Pd1 Se1 Te1 (space group P2_1/m, no. 11) was studied in HSE (remark: doubtful: it includes the strain energy of another functional's geometry), where its energy relative to the P3m1 structure equals 10.93 meV/atom.
Within LDA, S1 Se1 Zn2 (space group P-4m2, no. 115) (remark: doubtful: it includes the strain energy of another functional's geometry) is found to have an energy relative to the P3m1 structure of -7.04 meV/atom.